Relaxed structures from a DFT study of Y on W's site at the ⟨100⟩ edge dislocation in W (Im-3m)

They can include metastable forms and reference structures, such as a clean host or a free molecule. Learned potentials proposed many of the starting structures, and made any amorphous part.

The defect in the dipole's cell (W587Y), relaxed in PBEsol with the first 382 atoms held:
588
Lattice="33.445 0 0 0.0809 31.2054 2.2307 0 0 8.9226" pbc="T T T"
W 2.45 0.112 2.232
W 5.795 0.27 2.232
W 12.425 0.322 2.232
W 9.115 0.389 2.233
W 30.802 2.045 2.232
W 0.664 2.185 2.232
W 3.999 2.333 2.232
W 14.274 2.309 2.232
W 7.396 2.539 2.232
W 10.779 2.627 2.232
W 22.636 4.068 2.231
W 25.859 4.076 2.231
W 19.402 4.161 2.232
W 29.096 4.163 2.231
W 16.137 4.323 2.232
W 32.348 4.284 2.231
W 2.171 4.414 2.232
W 12.809 4.541 2.233
W 5.481 4.56 2.232
W 8.957 4.834 2.232
W 21.084 6.326 2.231
W 24.266 6.288 2.231
W 27.449 6.329 2.231
W 17.896 6.437 2.232
W 30.641 6.422 2.231
W 0.392 6.541 2.232
W 14.69 6.59 2.232
W 3.595 6.667 2.232
W 11.393 6.681 2.233
W 6.807 6.814 2.232
W 22.718 8.534 2.231
W 25.854 8.534 2.232
W 19.59 8.608 2.232
W 28.993 8.598 2.231
W 16.487 8.743 2.232
W 32.126 8.707 2.232
W 1.792 8.837 2.232
W 13.454 8.913 2.232
W 4.85 8.987 2.232
W 7.802 9.185 2.233
W 10.563 9.183 2.232
W 21.205 10.814 2.231
W 24.3 10.77 2.231
W 27.401 10.803 2.231
W 18.135 10.932 2.232
W 30.495 10.9 2.231
W 0.12 11.032 2.232
W 15.109 11.109 2.232
W 3.159 11.185 2.232
W 12.132 11.34 2.232
W 6.156 11.366 2.233
W 9.147 11.52 2.232
W 22.769 13.034 2.231
W 25.846 13.027 2.231
W 19.71 13.134 2.232
W 28.918 13.105 2.231
W 31.969 13.237 2.232
W 16.683 13.304 2.232
W 1.557 13.392 2.232
W 13.679 13.516 2.232
W 4.576 13.559 2.232
W 7.603 13.698 2.233
W 10.657 13.694 2.232
W 30.408 15.446 2.232
W 33.437 15.603 2.232
W 15.21 15.702 2.232
W 3.022 15.76 2.233
W 6.063 15.893 2.233
W 9.124 15.944 2.233
W 12.184 15.875 2.233
W 31.872 17.814 2.232
W 1.46 17.969 2.232
W 4.512 18.101 2.233
W 7.584 18.179 2.233
W 10.661 18.172 2.233
W 33.31 20.174 2.232
W 2.935 20.306 2.233
W 6.028 20.403 2.233
W 9.13 20.437 2.233
W 12.224 20.392 2.233
W 1.303 22.499 2.233
W 4.436 22.608 2.233
W 7.576 22.673 2.232
W 10.712 22.672 2.233
W 2.789 24.784 2.233
W 5.981 24.877 2.233
W 9.164 24.918 2.233
W 1.082 26.922 2.233
W 4.334 27.044 2.233
W 7.571 27.131 2.233
W 10.794 27.138 2.233
W 32.765 29.021 2.232
W 2.628 29.161 2.232
W 5.926 29.295 2.233
W 12.462 29.318 2.232
W 9.198 29.371 2.233
W 0.782 0.036 4.463
W 4.119 0.189 4.463
W 14.101 0.205 4.463
W 7.46 0.346 4.463
W 10.766 0.388 4.463
W 29.15 1.976 4.462
W 32.454 2.115 4.462
W 15.971 2.182 4.463
W 2.324 2.257 4.463
W 5.684 2.424 4.463
W 12.457 2.529 4.462
W 9.075 2.605 4.463
W 21.022 4.102 4.462
W 24.245 4.059 4.462
W 27.475 4.113 4.462
W 17.77 4.238 4.462
W 30.719 4.221 4.462
W 0.532 4.348 4.462
W 14.488 4.428 4.463
W 3.808 4.481 4.462
W 7.179 4.674 4.463
W 10.594 4.912 4.462
W 22.674 6.297 4.462
W 25.855 6.3 4.462
W 19.489 6.374 4.462
W 29.042 6.37 4.462
W 16.29 6.512 4.463
W 32.237 6.48 4.462
W 1.988 6.603 4.462
W 5.187 6.731 4.463
W 13.061 6.655 4.463
W 8.479 6.904 4.462
W 24.284 8.525 4.462
W 21.151 8.563 4.462
W 27.423 8.559 4.462
W 30.56 8.65 4.462
W 18.032 8.67 4.462
W 0.24 8.77 4.463
W 14.951 8.826 4.463
W 3.329 8.908 4.463
W 11.968 9.009 4.462
W 6.335 9.067 4.464
W 9.197 9.36 4.463
W 22.75 10.782 4.462
W 25.85 10.777 4.462
W 28.95 10.845 4.462
W 19.666 10.865 4.462
W 16.614 11.014 4.463
W 32.033 10.962 4.462
W 1.644 11.107 4.463
W 13.614 11.212 4.463
W 4.661 11.273 4.463
W 7.637 11.475 4.463
W 10.658 11.481 4.463
W 24.307 13.019 4.462
W 21.236 13.073 4.462
W 27.384 13.057 4.462
W 18.192 13.211 4.462
W 30.446 13.166 4.462
W 0.043 13.313 4.463
W 15.179 13.408 4.463
W 3.068 13.475 4.463
W 6.085 13.639 4.463
W 12.176 13.619 4.463
W 9.13 13.722 4.463
W 31.923 15.524 4.463
W 1.507 15.683 4.463
W 4.54 15.831 4.463
W 13.7 15.797 4.463
W 7.59 15.933 4.464
W 10.656 15.926 4.463
W 33.387 17.894 4.463
W 2.984 18.04 4.463
W 12.194 18.133 4.463
W 6.046 18.15 4.464
W 9.123 18.187 4.464
W 1.396 20.244 4.463
W 4.48 20.361 4.463
W 7.579 20.429 4.463
W 10.68 20.424 4.464
W 2.869 22.557 4.463
W 6.007 22.647 4.463
W 9.146 22.681 4.463
W 1.193 24.726 4.463
W 4.387 24.836 4.464
W 7.574 24.906 4.463
W 10.756 24.91 4.463
W 2.711 26.986 4.463
W 5.955 27.093 4.463
W 9.185 27.148 4.463
W 0.975 29.091 4.463
W 4.28 29.231 4.463
W 7.566 29.345 4.463
W 10.829 29.363 4.463
W 32.647 31.17 4.463
W 2.45 0.112 6.693
W 5.795 0.27 6.694
W 12.425 0.322 6.694
W 9.115 0.389 6.694
W 30.802 2.045 6.693
W 0.664 2.185 6.693
W 3.999 2.333 6.693
W 14.274 2.309 6.694
W 7.396 2.539 6.694
W 10.779 2.627 6.694
W 22.636 4.068 6.693
W 25.859 4.076 6.693
W 19.402 4.161 6.693
W 29.096 4.163 6.693
W 16.137 4.323 6.693
W 32.348 4.284 6.693
W 2.171 4.414 6.693
W 12.809 4.541 6.694
W 5.481 4.56 6.694
W 8.957 4.834 6.694
W 21.084 6.326 6.693
W 24.266 6.288 6.693
W 27.449 6.329 6.693
W 17.896 6.437 6.693
W 30.641 6.422 6.693
W 0.392 6.541 6.693
W 14.69 6.59 6.693
W 3.595 6.667 6.693
W 11.393 6.681 6.694
W 6.807 6.814 6.693
W 22.718 8.534 6.693
W 25.854 8.534 6.693
W 19.59 8.608 6.693
W 28.993 8.598 6.693
W 16.487 8.743 6.693
W 32.126 8.707 6.693
W 1.792 8.837 6.693
W 13.454 8.913 6.693
W 4.85 8.987 6.694
W 7.802 9.185 6.694
W 10.563 9.183 6.694
W 21.205 10.814 6.693
W 24.3 10.77 6.692
W 27.401 10.803 6.693
W 18.135 10.932 6.693
W 30.495 10.9 6.693
W 0.12 11.032 6.693
W 15.109 11.109 6.693
W 3.159 11.185 6.693
W 12.132 11.34 6.693
W 6.156 11.366 6.694
W 9.147 11.52 6.694
W 22.769 13.034 6.693
W 25.846 13.027 6.693
W 19.71 13.134 6.693
W 28.918 13.105 6.693
W 31.969 13.237 6.693
W 16.683 13.304 6.693
W 1.557 13.392 6.693
W 13.679 13.516 6.694
W 4.576 13.559 6.694
W 7.603 13.698 6.694
W 10.657 13.694 6.694
W 30.408 15.446 6.693
W 33.437 15.603 6.694
W 15.21 15.702 6.693
W 3.022 15.76 6.694
W 6.063 15.893 6.694
W 9.124 15.944 6.694
W 12.184 15.875 6.694
W 31.872 17.814 6.693
W 1.46 17.969 6.694
W 4.512 18.101 6.694
W 7.584 18.179 6.694
W 10.661 18.172 6.694
W 33.31 20.174 6.694
W 2.935 20.306 6.694
W 6.028 20.403 6.694
W 9.13 20.437 6.694
W 12.224 20.392 6.694
W 1.303 22.499 6.694
W 4.436 22.608 6.694
W 7.576 22.673 6.694
W 10.712 22.672 6.694
W 2.789 24.784 6.694
W 5.981 24.877 6.694
W 9.164 24.918 6.694
W 1.082 26.922 6.694
W 4.334 27.044 6.694
W 7.571 27.131 6.694
W 10.794 27.138 6.694
W 32.765 29.021 6.693
W 2.628 29.161 6.694
W 5.926 29.295 6.694
W 12.462 29.318 6.694
W 9.198 29.371 6.694
W 0.782 0.036 8.924
W 4.119 0.189 8.924
W 14.101 0.205 8.925
W 7.46 0.346 8.925
W 10.766 0.388 8.925
W 29.15 1.976 8.924
W 32.454 2.115 8.924
W 15.971 2.182 8.924
W 2.324 2.257 8.924
W 5.684 2.424 8.925
W 12.457 2.529 8.924
W 9.075 2.605 8.925
W 21.022 4.102 8.924
W 24.245 4.059 8.924
W 27.475 4.113 8.924
W 17.77 4.238 8.924
W 30.719 4.221 8.924
W 0.532 4.348 8.924
W 14.488 4.428 8.925
W 3.808 4.481 8.924
W 7.179 4.674 8.924
W 10.594 4.912 8.924
W 22.674 6.297 8.924
W 25.855 6.3 8.924
W 19.489 6.374 8.924
W 29.042 6.37 8.923
W 16.29 6.512 8.924
W 32.237 6.48 8.924
W 1.988 6.603 8.924
W 5.187 6.731 8.925
W 13.061 6.655 8.925
W 8.479 6.904 8.924
W 24.284 8.525 8.924
W 21.151 8.563 8.924
W 27.423 8.559 8.924
W 30.56 8.65 8.924
W 18.032 8.67 8.924
W 0.24 8.77 8.924
W 14.951 8.826 8.924
W 3.329 8.908 8.924
W 11.968 9.009 8.924
W 6.335 9.067 8.925
W 9.196 9.36 8.925
W 22.75 10.782 8.924
W 25.85 10.777 8.924
W 28.95 10.845 8.924
W 19.666 10.865 8.924
W 16.614 11.014 8.925
W 32.033 10.962 8.924
W 1.644 11.107 8.925
W 13.614 11.212 8.924
W 4.661 11.273 8.925
W 7.637 11.475 8.925
W 10.658 11.481 8.925
W 24.307 13.019 8.924
W 21.236 13.073 8.924
W 27.384 13.057 8.924
W 18.192 13.211 8.924
W 30.446 13.166 8.924
W 0.043 13.313 8.925
W 15.179 13.408 8.924
W 3.068 13.475 8.924
W 6.085 13.639 8.925
W 12.176 13.619 8.925
W 9.13 13.722 8.925
W 31.923 15.524 8.924
W 1.507 15.683 8.924
W 4.54 15.831 8.924
W 13.7 15.797 8.924
W 7.59 15.933 8.924
W 10.656 15.926 8.924
W 33.387 17.894 8.923
W 2.984 18.04 8.924
W 12.194 18.133 8.924
W 6.046 18.15 8.924
W 9.123 18.187 8.924
W 1.396 20.244 8.924
W 4.48 20.361 8.924
W 7.579 20.429 8.924
W 10.68 20.424 8.924
W 2.869 22.557 8.924
W 6.007 22.647 8.924
W 9.146 22.681 8.924
W 1.193 24.726 8.924
W 4.387 24.836 8.924
W 7.574 24.906 8.924
W 10.756 24.91 8.924
W 2.711 26.986 8.924
W 5.955 27.093 8.924
W 9.185 27.148 8.924
W 0.975 29.091 8.924
W 4.28 29.231 8.924
W 7.566 29.345 8.924
W 10.829 29.363 8.924
W 32.647 31.17 8.924
W 15.826 0.059 2.232
W 24.237 1.846 2.23
W 20.964 1.903 2.23
W 27.508 1.916 2.234
W 17.653 2.071 2.232
W 21.245 15.312 2.231
W 24.312 15.253 2.231
W 27.37 15.316 2.231
W 18.213 15.487 2.232
W 22.776 17.481 2.231
W 25.833 17.505 2.231
W 19.73 17.641 2.231
W 28.852 17.657 2.232
W 16.738 17.894 2.232
W 13.717 18.073 2.232
W 21.251 19.737 2.232
W 24.295 19.653 2.232
W 27.258 19.864 2.231
W 30.263 20.027 2.232
W 18.312 20.084 2.232
W 15.29 20.274 2.232
W 22.779 21.687 2.232
W 25.575 22.079 2.231
W 28.557 22.232 2.231
W 19.975 22.265 2.232
W 31.63 22.371 2.232
W 16.939 22.459 2.232
W 13.84 22.602 2.232
Y 22.677 24.299 2.233
W 26.586 24.437 2.231
W 29.83 24.545 2.232
W 18.771 24.608 2.231
W 33.036 24.664 2.232
W 15.548 24.772 2.232
W 12.35 24.883 2.232
W 24.574 26.52 2.232
W 20.713 26.618 2.232
W 27.968 26.66 2.232
W 31.264 26.794 2.232
W 17.325 26.875 2.232
W 14.038 27.046 2.232
W 22.645 28.635 2.231
W 26.045 28.697 2.232
W 19.216 28.867 2.232
W 29.44 28.882 2.231
W 15.79 29.134 2.232
W 24.314 30.833 2.232
W 20.998 30.913 2.231
W 27.648 30.951 2.231
W 17.615 31.137 2.232
W 30.985 31.099 2.232
W 24.189 21.919 4.446
W 22.603 1.858 4.462
W 25.869 1.865 4.462
W 19.312 1.976 4.462
W 22.777 15.272 4.462
W 25.844 15.272 4.464
W 19.726 15.393 4.464
W 28.891 15.379 4.462
W 16.71 15.597 4.463
W 24.306 17.477 4.464
W 21.249 17.554 4.465
W 27.343 17.578 4.463
W 30.359 17.737 4.462
W 18.239 17.779 4.464
W 15.233 17.994 4.463
W 22.775 19.679 4.486
W 25.777 19.761 4.461
W 28.759 19.944 4.462
W 19.798 19.951 4.469
W 31.781 20.102 4.462
W 16.805 20.186 4.462
W 13.76 20.343 4.462
W 21.415 22.118 4.48
W 27.071 22.156 4.456
W 30.09 22.303 4.461
W 18.462 22.365 4.46
W 33.187 22.436 4.463
W 15.393 22.539 4.462
W 12.278 22.646 4.463
W 20.352 24.508 4.487
W 28.244 24.484 4.455
W 31.443 24.603 4.462
W 17.144 24.695 4.458
W 13.943 24.837 4.464
W 22.577 26.469 4.468
W 26.291 26.579 4.486
W 29.63 26.732 4.461
W 19 26.766 4.467
W 32.9 26.858 4.462
W 15.678 26.969 4.462
W 12.413 27.105 4.463
W 24.325 28.623 4.484
W 20.935 28.746 4.465
W 27.762 28.801 4.463
W 17.486 29.015 4.462
W 31.111 28.953 4.462
W 14.119 29.236 4.462
W 22.659 30.858 4.459
W 25.971 30.867 4.464
W 19.319 31.015 4.458
W 29.316 31.024 4.464
W 24.991 24.384 4.573
W 15.827 0.059 6.693
W 24.237 1.846 6.694
W 20.964 1.904 6.694
W 27.508 1.917 6.69
W 17.653 2.071 6.693
W 21.246 15.32 6.693
W 24.311 15.259 6.693
W 27.369 15.318 6.693
W 18.216 15.494 6.693
W 22.777 17.491 6.693
W 25.829 17.517 6.693
W 19.742 17.665 6.693
W 28.852 17.655 6.693
W 16.739 17.894 6.693
W 13.717 18.072 6.693
W 24.287 19.693 6.693
W 21.281 19.818 6.693
W 27.266 19.855 6.692
W 30.266 20.026 6.693
W 18.304 20.079 6.693
W 15.288 20.275 6.693
W 22.847 21.943 6.693
W 25.611 22.049 6.693
W 28.571 22.226 6.693
W 19.959 22.255 6.693
W 31.634 22.369 6.693
W 16.938 22.461 6.693
W 13.84 22.601 6.693
W 22.055 24.414 6.691
W 26.645 24.417 6.693
W 29.841 24.54 6.693
W 18.763 24.604 6.694
W 33.038 24.665 6.693
W 15.549 24.772 6.693
W 12.351 24.883 6.694
W 24.232 26.343 6.692
W 20.728 26.646 6.692
W 27.981 26.664 6.693
W 31.265 26.793 6.693
W 17.331 26.876 6.693
W 14.04 27.048 6.693
W 22.624 28.666 6.693
W 26.004 28.66 6.692
W 19.195 28.892 6.693
W 29.446 28.883 6.693
W 15.789 29.132 6.694
W 24.316 30.842 6.692
W 20.991 30.925 6.693
W 27.634 30.936 6.693
W 17.613 31.14 6.693
W 30.984 31.099 6.693
W 24.989 24.383 8.814
W 22.602 1.858 8.924
W 25.869 1.867 8.923
W 19.314 1.977 8.924
W 22.777 15.272 8.923
W 25.844 15.272 8.922
W 19.726 15.393 8.922
W 28.891 15.379 8.924
W 16.71 15.597 8.923
W 24.307 17.477 8.921
W 21.249 17.554 8.92
W 27.343 17.578 8.922
W 30.359 17.737 8.924
W 18.239 17.779 8.922
W 15.233 17.994 8.924
W 22.775 19.679 8.899
W 25.777 19.761 8.924
W 28.759 19.944 8.923
W 19.798 19.951 8.917
W 31.781 20.102 8.924
W 16.805 20.186 8.924
W 13.76 20.343 8.925
W 24.189 21.918 8.94
W 21.415 22.118 8.906
W 27.071 22.156 8.929
W 30.09 22.303 8.925
W 18.462 22.365 8.926
W 33.187 22.437 8.924
W 15.393 22.539 8.925
W 12.278 22.646 8.924
W 20.354 24.508 8.898
W 28.244 24.485 8.93
W 31.443 24.603 8.924
W 17.143 24.695 8.928
W 13.943 24.837 8.922
W 22.581 26.467 8.918
W 26.29 26.578 8.9
W 29.63 26.732 8.925
W 19.001 26.766 8.919
W 32.9 26.858 8.924
W 15.678 26.968 8.925
W 12.414 27.105 8.924
W 24.325 28.624 8.901
W 20.936 28.745 8.921
W 27.761 28.8 8.923
W 17.487 29.015 8.924
W 31.111 28.953 8.924
W 14.119 29.236 8.925
W 22.659 30.859 8.926
W 25.971 30.866 8.922
W 19.319 31.015 8.927
W 29.316 31.024 8.922
